Computed values

- CoPd3 in I4/mmm: r²SCAN on-site magnetic moment m_Co 2.34 Bohr magnetons; vs measured: CoPd3 (phase not stated): ordered moment = 1.92 μB (for Co, neutron diffraction)
- tetragonal yttrium cobalt nickel phosphide Y2CoNi3P4 in No. 115: r²SCAN on-site magnetic moment m_Co 1.25 Bohr magnetons
- tetragonal lanthanum yttrium germanide La2YGe2 in No. 127: r²SCAN on-site magnetic moment m_La 0.06 Bohr magnetons, on-site magnetic moment m_Y 0.19 Bohr magnetons
- tetragonal Ni-Pd-Au compound NiPd4Au3 in No. 139: r²SCAN on-site magnetic moment m_Ni 1.22 Bohr magnetons, on-site magnetic moment m_Pd 0.12 Bohr magnetons
- TlPu2O6 in P-31m: r²SCAN on-site magnetic moment m_O -0.09 Bohr magnetons
- trigonal rubidium potassium mercury fluoride Rb3KHg2F9 in No. 164: r²SCAN on-site magnetic moment m_Hg 0.17 Bohr magnetons
- Cs2AgAmI6 in Fm-3m: r2SCAN+rVV10 on-site magnetic moment m_Ag -0.04 Bohr magnetons, on-site magnetic moment m_Am 6.09 Bohr magnetons, on-site magnetic moment m_I -0.04 Bohr magnetons
- monoclinic barium neptunium americium oxide Ba2NpAmO6 in No. 12: r2SCAN+U on-site magnetic moment m_Np 1.99 Bohr magnetons, on-site magnetic moment m_Am 5.21 Bohr magnetons
- monoclinic yttrium copper palladium oxide Y2CuPdO6 in No. 14: r2SCAN+U on-site magnetic moment m_Cu 0.68 Bohr magnetons
- orthorhombic scandium cobalt phosphide ScCoP in No. 62: r²SCAN on-site magnetic moment m_Sc -0.06 Bohr magnetons, on-site magnetic moment m_Co 0.99 Bohr magnetons, on-site magnetic moment m_P 0.05 Bohr magnetons
- triclinic rubidium sodium manganese bromide RbNa2MnBr6 in No. 1: r2SCAN+U+rVV10 on-site magnetic moment m_Mn 4.00 Bohr magnetons
- trigonal CrAm6Si2S14 in No. 143: r²SCAN on-site magnetic moment m_Cr -2.62 Bohr magnetons